Simulation summary

According to GGA-PBEsol, trigonal HfTe2 in P-3m1 has a calculated bandgap of 0.00 eV. At the GGA-PBE level, 2H-CuGaO2 (biaxially strained by -1% in the (0001) plane) shows a unit-cell edge length a of 2.991 Å and a unit-cell parameter c of 11.59 Å. At the PBE+D3(BJ) level, the (11-20) surface of In2Al3P2As3 in R3m (8.1 Å film) shows an electron affinity (EA) of 3.99 eV. According to r²SCAN, In substituting for Si (next to 3 Hf, 2 Si and 4 Zr) in ZrHfSi2 in P21/m (1 in 16) has a DOS within ~0.4 eV of EF of 0.285 states/eV per atom.